- Cl-terminated Si(100)-(2×1), one Cl per surface dimer atom, reaction Cl* + B2H6 → H* + B2H5Cl, A = 1.18 nm² per cell: r²SCAN+rVV10 (remark: this method missed its lab check on barriers) E$_{a}$ from the adsorbed state 1.87 eV, apparent activation energy relative to the separated reactants 1.68 eV
- CoCp(CO)2 adsorbed on Si-terminated CoSi2(111): detailed balance with unit sticking on r²SCAN+rVV10//rev-vdW-DF2 (remark: the same calculation in rev-vdW-DF2 missed its lab check on binding energies) base-10 logarithm of the desorption rate constant in s⁻¹ at 200 °C 1.8, base-10 logarithm of the desorption rate constant in s⁻¹ at 300 °C 4.7, base-10 logarithm of the desorption rate constant in s⁻¹ at 400 °C 6.6
- β-trisilicon tetranitride, pair made of C substituting for Si and a N vacancy, charge 0, spin 1/2, on the N site with 3 Si at a mean 1.73 Å, about Cs symmetry, nucleus: Si with 4 N at 1.72 to 1.76 Å, 2.83 Å from the atom with the most spin, mean of 2 alike: HSE06 Voronoi atomic spin population ρ 0.017 electrons, s-orbital spin population in the atom's PAW sphere 0.004 electrons, p-orbital spin population in the atom's PAW sphere 0.005 electrons, integrated d spin density inside the atomic PAW sphere 0.004 electrons
- Ir(111) bearing 1.0 terrace Cl per nm², etch step *Ir + *Cl → IrCl(g) (the Ir is an adatom, and takes Cl from the terrace), surface area of 1.02 nm² per cell: rev-vdW-DF2//r²SCAN+rVV10 (remark: not checked against measurements; its electronic state is in doubt; the saddle may be that of another motion) energy barrier 0.10 eV, reverse activation energy from the adsorbed products 0.52 eV
- amorphous In-Ga mixed oxide with a molar In-to-Ga ratio of 1:5, O atom (bonded to 3 Ga; 1.78 Å from the defect) at interstitial H (charge +1; as a hydroxyl; nearest metals Ga at 2.3 Å, Ga at 2.6 Å, Ga at 2.6 Å, Ga at 2.7 Å and Ga at 2.9 Å): LAK on r²SCAN geometries (remark: such values missed their lab check; a learned potential made the glass) NQCC C_Q for ¹⁷O 3.34 MHz
- amorphous SiO$_{2}$ surface with an OH density of 4.1 nm⁻², reaction Ru(PhEt)(Et-chd) → Ru(PhEt)* + Et-chd (Ru(PhEt)(Et-chd) = (1-ethyl-1,4-cyclohexadiene)(ethylbenzene)ruthenium) at a full inhibitor layer of (dimethylamino)trimethylsilane (bound by SiMe3(NMe2) + H* → SiC3H9* + C2H7N; 2.8 per nm²), supercell area 1.45 nm², p$_{gas}$ = 10 Pa: transition-state theory on HSE06-D3(BJ)//r²SCAN+rVV10 (remark: not checked against measurements; a higher saddle may lie on the way; from a constrained structure, not a true saddle; one patch of a glass that a learned potential made; the constraint may raise the top; the slab has a lower form; the top is only rough; with estimated vibrations) base-10 logarithm of the reactive sticking coefficient, 250 °C -38.1
- gaseous GeCl(NH2)⁻, doublet, anion of: amidochlorogermanium: ωB97X-D3(BJ) Ge–Cl separation 2.406 Å, Ge–N separation 1.920 Å, θ_Cl-Ge-N 97 °
- amorphous InGaZnO4 with 6.9 OH per nm², Cl atom (bonded to Al; accepting an H bond from O; one of 2 alike) of intact adsorbed AlCl3, coverage 0.86 per nm²: r²SCAN on r²SCAN+rVV10 geometries (remark: one small patch, and a learned potential made the glass; the surface is metastable, as it has a lower form; a bond of the surface opens) Bader atomic charge q(Cl) in the electronic ground state -0.81 e, net Bader charge of the core-ionized chlorine atom, core-hole charge included 0.02 e, adsorbate's uptake of Bader electrons in response to core ionisation (overstates the charge transfer) 0.13, difference between the highest and lowest initial-state Cl 2p3/2 shifts of like atoms 0.16 eV
- a-InGaZnO (In:Ga:Zn = 1:3:2), O atom (of a hydroxyl; neighbours Zn at 2.04 Å (which has 4 O), In at 2.13 Å (5 O), Zn at 2.36 Å (5 O); H at 0.971 Å; 0.97 Å from the defect) at interstitial H (charge +1; as a hydroxyl; nearest metals Zn at 2.4 Å, Zn at 2.5 Å, In at 2.6 Å, Zn at 2.7 Å and Zn at 3.0 Å): HSE06 ΔSCF on r²SCAN geometries (remark: a learned potential made the glass; without the cell's charged background, about 0.2 eV higher per unit of positive charge) O 1s binding energy relative to the average for oxygen in the defect-free film 1.27 eV
- the gas-phase dissociative electron attachment e⁻ + H2O2 → HO2⁻ + H, parent molecule: hydrogen peroxide: ωB97M-V//ωB97X-D3(BJ) (remark: not checked against measurements) reaction threshold energy from thermochemistry at 0 K 2.67 eV
- CaF2 (space group Fm-3m), interstitial B: r²SCAN with HSE06 band edges (remark: a lower state may be missing; a further charge may be stable) q$_{max}$ (stable charge states) 3 e, lowest stable net charge -3 e
- a-InGaZnO (In:Ga:Zn = 1:1:2), O atom (neighbours Ga at 1.87 Å (which has 3 O), Zn at 1.95 Å (4 O), Zn at 2.07 Å (4 O), In at 2.31 Å (6 O); 3.16 Å from the defect) at an O vacancy (charge +1; the missing O was bonded to 1 Ga and 2 Zn; nearest metals Ga at 1.8 Å, Zn at 2.0 Å, Zn at 2.4 Å, Zn at 3.5 Å and Zn at 3.7 Å): LAK on r²SCAN geometries (remark: a learned potential made the glass; this form is never the stable one in HSE06) s-orbital spin population in the atom's PAW sphere 0.005 electrons, p-orbital spin population in the atom's PAW sphere 0.053 electrons
- reaction ZnClI(g) + e⁻ → ZnI⁺(g) + Cl⁻(g) + e⁻: r²SCAN-D4//ωB97X-D3(BJ) (remark: not checked against measurements) reaction threshold energy from thermochemistry at 0 K 9.22 eV
- MeSO3H adsorbed on hydroxylated α-Al2O3(0001), with 15.3 bridging OH per nm², molecular adsorption, coverage 0.73 nm⁻²: RPBE-D3//r²SCAN+rVV10 (remark: not checked against measurements; at best metastable, as a reacted form is lower in r2SCAN+rVV10) adsorption energy E$_{ads}$ (negative = exothermic) -0.68 eV
- clean (001) surface of C54-type TiSi$_{2}$, reaction Hf(NMe2)4 → Hf(NMe2)3* + NMe2* (Hf(NMe2)4 = tetrakis(dimethylamido)hafnium), A = 1.57 nm² per cell: r²SCAN+rVV10 (remark: this method missed its lab check on barriers; the slab has a lower form) E$_{a}$ from the adsorbed state 0.66 eV, apparent activation energy relative to the separated reactants -2.82 eV
- polar o-phase (Pca21) Hf$_{0.5}$Zr$_{0.5}$O$_{2}$ (001) film with 4 layers of metal ions and vacuum on both sides, [001] polar axis, Hf and Zr on alternating atomic planes, adsorption of 2 H$_{2}$O per face plus transfer of 1 H⁺ from the positive to the negative face in each 26 Å² cell: HSE06 on r²SCAN+rVV10 geometries (remark: not checked against measurements; sensitive to the arrangement of H; the k-mesh can miss a band edge) EA (bulk band edge, positive polar face) 1.11 eV, E$_{vac}$ − E$_{CBM}$(bulk) at the negative polar face 0.62 eV